Simulation summary

orthorhombic Cu2CdSnSe2Te2 (space group Fmm2, No. 42), Cl(Te) center, site fraction 1/8 by DFT (r2SCAN) -> electronic density of states near the Fermi level (within about 0.4 eV) 0.326 states/eV per atom
Ta2VFe (space group P4/mmm), Pt substituting for Fe, 1 in 8 by DFT (r2SCAN) (remark: doubtful) -> electronic density of states near the Fermi level (within about 0.4 eV) 0.801 states/eV per atom, near-EF spin polarization 13.68 %, total magnetization of the cell 2.935 μ_B, maximum atom-resolved spin moment 1.602 μ_B
rhombohedral Mg2Pd3Sn2 (space group R3m, No. 160), Cd(Pd) center (site 2 of 3), site fraction 1/12 by hybrid DFT (HSE06) -> electronic density of states near the Fermi level (within about 0.4 eV) 0.320 states/eV per atom
Mn2CrGeS6 (space group R3), neutral Li interstitial, 30-atom cell by r2SCAN+rVV10 -> electronic density of states near the Fermi level (within about 0.4 eV) 0.298 states/eV per atom, near-EF spin polarization 54.41 %, total magnetization of the cell 31.87 μ_B, maximum atom-resolved spin moment 4.059 μ_B
cubic Mg3Au4Sn (space group Im-3m, No. 229) by hybrid DFT (HSE06) -> electronic density of states near the Fermi level (within about 0.4 eV) 0.238 states/eV per atom
Ag4SnSe5 (space group I4/m), neutral Ag vacancy, 40-atom cell by optPBE-vdW -> electronic density of states near the Fermi level (within about 0.4 eV) 0.465 states/eV per atom
tetragonal TaMoN (space group P4/nmm, No. 129), Sn(Ta) center, site fraction 1/8 by DFT (r2SCAN) -> electronic density of states near the Fermi level (within about 0.4 eV) 0.286 states/eV per atom
trigonal Pt3Cu2 (space group P-3m1, No. 164), Li(Cu) center, site fraction 1/14 by DFT (r2SCAN) -> electronic density of states near the Fermi level (within about 0.4 eV) 0.754 states/eV per atom
tetragonal Ru2Al3 (space group I4/mmm, No. 139), As(Ru) center, As doping level: 5.56% by DFT-PBEsol -> electronic density of states near the Fermi level (within about 0.4 eV) 0.270 states/eV per atom
tetragonal Hf5Zr2N7 (space group I4/mmm, No. 139) by DFT-PBEsol -> electronic density of states near the Fermi level (within about 0.4 eV) 0.301 states/eV per atom, arithmetic mean of the Voigt and Reuss shear moduli 172.4 GPa, Hill-averaged Young's modulus 429.2 GPa, elastic stiffness constant C11 496.2 GPa, elastic stiffness constant C12 237.3 GPa, elastic stiffness constant C13 105.7 GPa
orthorhombic Nb4VC2N3 (space group Amm2, No. 38), Va(N)^{×} center (site 3 of 3), 50-atom supercell by DFT (r2SCAN) -> electronic density of states near the Fermi level (within about 0.4 eV) 0.475 states/eV per atom
rhombohedral Ca2Pd3Ag (space group R-3m, No. 166), Va(Pd)^{×} center, 24-atom supercell by hybrid DFT (HSE06) -> electronic density of states near the Fermi level (within about 0.4 eV) 0.317 states/eV per atom
hexagonal Cu6ZnGa (space group P-6m2, No. 187), H(i)^{×} center, 24-atom supercell by DFT-PBEsol -> electronic density of states near the Fermi level (within about 0.4 eV) 0.284 states/eV per atom
trigonal AlB2P3 (space group P3m1, No. 156) by DFT-PBEsol -> electronic density of states near the Fermi level (within about 0.4 eV) 0.114 states/eV per atom
monoclinic Mg2FeCu7In2 (space group Pm, No. 6), widely separated impurity pair by AM05 -> electronic density of states near the Fermi level (within about 0.4 eV) 0.595 states/eV per atom, near-EF spin polarization -29.03 %, total magnetization of the cell 5.032 μ_B, maximum atom-resolved spin moment 2.509 μ_B
trigonal ZrNi8Zn3 (space group P3m1, No. 156), Va(Zn)^{×} center (next to 12 Ni and 4 Zn), 36-atom supercell by HSE12s -> electronic density of states near the Fermi level (within about 0.4 eV) 0.566 states/eV per atom
hexagonal La3HfBi5 (space group P63/mcm, No. 193), Zr(La) center, site fraction 1/12 by HISS (remark: doubtful) -> electronic density of states near the Fermi level (within about 0.4 eV) 0.235 states/eV per atom
rhombohedral Pt3GaO8 (space group R-3m, No. 166), Ga(i)^{×} center, 24-atom supercell by DFT (LDA) -> electronic density of states near the Fermi level (within about 0.4 eV) 0.342 states/eV per atom
tetragonal InAu2Sb (space group P4/mmm, No. 123), Ge(Sb) center, site fraction 1/8 by TM -> electronic density of states near the Fermi level (within about 0.4 eV) 0.433 states/eV per atom
monoclinic Y6GaAs2Se3 (space group C2/m, No. 12), C(i)^{×} center, 36-atom supercell by HSE03 -> electronic density of states near the Fermi level (within about 0.4 eV) 0.226 states/eV per atom
RuRh2Al3 (space group P4/mmm), neutral Rh-on-Ru antisite, 24-atom cell by WC -> electronic density of states near the Fermi level (within about 0.4 eV) 0.243 states/eV per atom
Ta2Te3, nanosheet by DFT (LDA) (remark: doubtful) -> electronic density of states near the Fermi level (within about 0.4 eV) 0.420 states/eV per atom
rhombohedral Sc3Pd4Ag (space group R-3m, No. 166) by r2SCAN+SOC -> electronic density of states near the Fermi level (within about 0.4 eV) 0.567 states/eV per atom
trigonal Mg6Rh2Pd (space group P-3m1, No. 164), Sn(Mg) center (next to 3 Mg, 1 Pd and 3 Rh), site fraction 1/24 by DFT-PBEsol -> electronic density of states near the Fermi level (within about 0.4 eV) 0.358 states/eV per atom
ZrCoGa2 (space group Cmcm) by DFT-PBEsol -> electronic density of states near the Fermi level (within about 0.4 eV) 0.593 states/eV per atom
rhombohedral CoTeS2 (space group R-3m, No. 166), Va(Co)^{×} center, 28-atom supercell by DFT-PBEsol -> electronic density of states near the Fermi level (within about 0.4 eV) 0.522 states/eV per atom
tetragonal Cu5NiSb2 (space group I4/mmm, No. 139) by DFT (r2SCAN) -> electronic density of states near the Fermi level (within about 0.4 eV) 0.363 states/eV per atom, Ni3Sb–Cu3Sb mixing energy (Pm-3m endmembers as reference) 2.391 meV atom⁻¹
epsilon-Fe5Al8, Ni(Fe) center (12-fold site), site fraction 1/10 by HSE12s -> electronic density of states near the Fermi level (within about 0.4 eV) 0.305 states/eV per atom, near-EF spin polarization -20.01 %, total magnetization of the cell 22.19 μ_B, maximum atom-resolved spin moment 3.036 μ_B
monoclinic Sr3Au4Al2 (space group C2/m, No. 12), Au(i)^{×} center, 27-atom supercell by hybrid DFT (HSE06) -> electronic density of states near the Fermi level (within about 0.4 eV) 0.418 states/eV per atom
rhombohedral Sc2AsO (space group R-3m, No. 166) by AM05 -> electronic density of states near the Fermi level (within about 0.4 eV) 0.393 states/eV per atom
LaYTe2O2 (space group Aea2) by HSEsol -> electronic density of states near the Fermi level (within about 0.4 eV) 0.133 states/eV per atom
PtZn8 (space group I4/mmm) by HISS -> electronic density of states near the Fermi level (within about 0.4 eV) 0.201 states/eV per atom